Within RPBE, Ar dopant at the fcc-Cu Σ17[001](410) STGB (solute coverage of one atom per 0.79 nm²) (remark: the same calculation in r2SCAN missed its lab check) is found to have a segregation energy from a substitutional site in bulk Cu (negative if bound) (most stable site) of -1.84 eV.

Within r2SCAN, magnesium at the coincidence-lattice interface between Cu(111) and the Al-terminated (0001) face of wurtzite-structure AlN (on the most loosely packed Cu site, 0.72 nm²/solute, 13:9 matched surface cells, rotated 13.9°, AlN strained by -2.2%/-2.2%) (remark: not checked against measurements; an idealized interface, with no sites tried inside the AlN) is found to have a segregation energy from a substitutional site in bulk Cu (negative if bound) of 0.10 eV.